formula; space group; method; remark; ΔEf [eV/atom]
Ca3Y; P4/nmm, No. 129; optB88-vdW; doubtful: it includes the strain energy of another functional's geometry; 0.04